First-principles data

Bi3Sb2Te2 in C2/m, (100) surface, 14.4 Å film by DFT-r2SCAN → DOS near EF (about ±0.2 eV) 0.299 states/eV per atom
Ca3 Pt4 Si2 in C2/m, monoclinic, (010) surface, 8.5 Å thick by DFT-PBEsol → DOS near EF (about ±0.2 eV) 0.504 states/eV per atom
Al1 N1 O1 Zn1 in Pmc21, orthorhombic, As_O, substituted fraction x = 1/8 by r2SCAN+rVV10 → substitutional energy 7.57 eV
TaNbN in P-3m1, neutral H interstitial, 24-atom cell by OFR2 → DOS near EF (about ±0.4 eV) 0.435 states/eV per atom
Al5 Mn2 Y1 in I4/mmm, tetragonal, V_Al^{0} (13-fold site), supercell size: 32 atoms by DFT-PBEsol → DOS near EF (about ±0.4 eV) 0.572 states/eV per atom, spin polarization near EF -21.81 %, total spin magnetic moment of the cell 17.92 μB, maximum local spin moment 2.455 μB
Pr2CuO4 in I4/mmm, (100) surface, 7.8 Å film by DFT-PBEsol → mean nearest-neighbour distance 2.099 Å, extent of the slab's atomic coordinates along the surface normal 6.051 Å, shortest interatomic contact 1.886 Å
S5 Se1 Sn2 V1 in Cm, monoclinic, 2D form, 2L by rVV10 (remark: doubtful: the smearing may have much effect on the result) → net magnetization 0.11 μB/atom
Mo2 S10 W3 in Cm, monoclinic, 2D form, 2L by HSE06+D3(BJ) (remark: doubtful) → conduction band minimum below the vacuum level 4.01 eV
Mg4 Ni1 O8 Zn3 in P3m1, trigonal by DFT-PBEsol → volume per atom 11.8 Å^3/atom
Au1 Cu1 Sn2 in R-3, rhombohedral, (11-20) surface, 3.7 Å thick by DFT-PBEsol → γ_surf 0.69 J m-2
ZnCuAl4O8 in F-43m by DFT-r2SCAN → net magnetization 0.07 μB/atom
InGaSe3 in Cmc21 by HSE06+D3(BJ) → conduction-band effective mass 0.15 mₑ